## zinc-blende GaP [F-43m], In on Ga's site, neutral, 1e20 defects/cm³, 300 K, relaxation-time approximation
HSE06 (partly with r2SCAN force constants) + T-matrix and Boltzmann transport results
remark: the same calculation in r2SCAN missed its lab check
phonon frequency f_50 at 50% of the accumulated κ_ph: 1.7 THz
phonon mean free path at 50% cumulative thermal conductivity: 610 nm

## the gas-phase dissociative electron attachment e⁻ + MgCl(OH) → MgCl + OH⁻
PBE0-D3(BJ)//ωB97X-D3(BJ) results
remark: not checked against measurements
thermochemical threshold at 0 K: 2.79 eV

## InGaZnO4 (amorphous, quench rate = 3 K/ps), O atom (of a hydroxyl; neighbours Ga at 1.95 Å (which has 5 O), In at 2.14 Å (6 O); H at 0.982 Å; 0.98 Å from the defect) at interstitial H (charge +1; as a hydroxyl; nearest metals Ga at 2.3 Å, Ga at 2.7 Å, In at 2.8 Å, Zn at 2.9 Å and In at 3.0 Å), broadened by 1 eV, energy scale aligned to the experimental peak of ZnO
r2SCAN with half a core hole results
remark: not checked against measurements; a learned potential made the glass; includes a lasting rearrangement of the glass
peak absorption cross section at the oxygen K edge (1st peak out of 3): 0.59 Mb
X-ray absorption cross-section σ at the 2nd of 3 O K-edge peaks: 1.36 Mb
oxygen K-edge X-ray absorption cross section at peak 3 of 3: 1.42 Mb

## co-substituted Mg/Hf pair on two Ga sites at the 180° ferroelectric domain wall parallel to (10-10) in wurtzite GaN, zigzag inversion domain boundary IDB*, charge state 0, defect at fractional coordinates (0.333, 0.667, 0) and (-0.667, -0.333, 0) of the non-polar parent cell, one defect per 99 Å² of wall
r2SCAN+rVV10 results
shortest Hf bond length in the preferred domain: 1.99 Å
Bader atomic charge of Hf in the domain where it is most stable: 2.33 e

## HO2 adsorbed on the bare (111) facet of Cu, 1.14 intact molecules per nm²
rev-vdW-DF2 results
remark: at best metastable, as a reacted form is lower in r2SCAN+rVV10
shortest O_ads–Cu_surf bond distance: 1.98 Å

## α-cristobalite SiO2(101) with 4.9 single silanols per nm², Hf atom (in C9H23HfN2O; bonded to O and 2 N, and to 2 O of the surface) of the adsorbed product of the step O-Hf(NEtMe)3* + iPrOH → O-Hf(NEtMe)2(OiPr)* + HNEtMe (earlier: Hf(NEtMe)4 binds at O-H and loses NEtMe as HNEtMe), coverage 0.61 per nm²
r2SCAN+rVV10 results
remark: the product may have lower forms
bonded Hf–O distance: 1.98 Å
shortest Hf-N bond distance: 2.02 Å
maximum bond distance r_max(Hf–N): 2.04 Å
shortest adsorbate–surface Hf–O distance: 1.98 Å
maximum Hf–O bond distance to the substrate: 2.54 Å
height h above the top non-H atom of the adsorbate-free slab: 1.4 Å

## 4H-silicon carbide, nitrogen-oxygen pair (N(i)–O(i)), 4H polytype, charge +1, Cs symmetry, local vibrational mode: the 4th highest of 5 found about its light atoms
r2SCAN results
remark: may lie within the host's longitudinal optical band
vibrational frequency in the harmonic approximation: 974 cm^-1
ν̃_harm (¹⁴N → ¹⁵N at the defect's N): 972 cm^-1

## Ir_2 cluster on W(110) with a 1/2 ML (2×1) O overlayer in threefold hollows, lowest-energy configuration found, surface reaction allowed
r2SCAN+rVV10 results
remark: it reacts with the surface, and a lower structure may well be missing
minimum intra-cluster Ir-Ir bond length: 2.78 Å
distance to the nearest surface W atom: 2.39 Å
cluster charge by Bader (QTAIM) partitioning: -1.23 e
Hirshfeld-partitioned net spin moment on the supported cluster: 0.0 μ_B
binding energy of the cluster to the surface, relative to the free cluster in the same frozen geometry (positive if bound): 9.92 eV

## gallium nitride, zinc-hydrogen pair (Zn(Ga)–H(i)), charge 0, C3v symmetry, local vibrational mode: the highest of 3, mainly a stretch of N-H
r2SCAN results
kinetic energy distribution (KED) fraction for the H atom in the defect: 0.94
squared amplitude of the normalised mass-weighted eigenvector on one N atom at a distance of 1.01 Å from the defect H: 0.06
tilt of the defect H atom's oscillation direction away from the c-axis: 0 deg

## scandium trialuminide [Pm-3m], free-standing 0.71 nm thick (111) film, 3-atomic-layer slab, ordered N adsorption on the top side at a coverage of 3.5 × 10¹⁴ atoms/cm², conduction along [10-1] at 300 K
RPBE on rescaled r2SCAN geometries results
remark: not checked against measurements
Sharvin conductance per unit width: 3.70 G₀/nm
area-normalized ballistic conductance: 0.400 ×10¹⁵ S/m²
conductance per unit cross section relative to bulk in the ballistic limit: 0.712
conductivity relative to bulk at the same constant relaxation time: 0.320
ballistic conductance normalised by that of the bare film for the same transport direction: 1.14

## (CH3)3CN* → CH3C(CH2)(CH3)N* + H* on Mo(321)
harmonic transition-state theory on r2SCAN+rVV10//rev-vdW-DF2 results
remark: the same calculation in rev-vdW-DF2 missed its lab check on barriers
log10 of the forward rate constant in s⁻¹ at 200 °C: 4.3
log10 of the forward rate constant in s⁻¹ at 300 °C: 5.6
log10 of the forward rate constant in s⁻¹ at 400 °C: 6.6
300 °C reverse rate constant per site at unit coverages, log10(k/s⁻¹): -1.6

## Ga⁺ + NCO + 2e⁻ product channel in the electron ionization of gas-phase Ga(NCO)
CCSD(T)//ωB97X-D3(BJ) results
remark: not checked against measurements
thermochemical threshold at 0 K: 10.62 eV